DFT results

According to DFT (PBE), rock-salt PbSe (space group Fm-3m) has an a-axis length of 6.213 Å. As measured, PbSe (Fm-3m) has a = 6.127 Å (NaCl type, 300 K). According to DFT (PBEsol), YScSi2O7 (space group C2) has a calculated largest energy gap near the Fermi level of 4.793 eV and a calculated occupied-unoccupied gap of 4.793 eV. According to PET-MAD-S 1.6 (machine-learned potential), the (111) Al3Ag surface (space group Pm-3m, no. 221) (thickness t = 14.1 Å) has a surface energy σ of 0.85 J m-2. According to revPBE, the (001) B1 GeC surface (thickness t = 10.9 Å) (remark: doubtful) has a density of electronic states g(E) within roughly 0.2 eV on either side of the Fermi level of 0.330 states/eV per atom.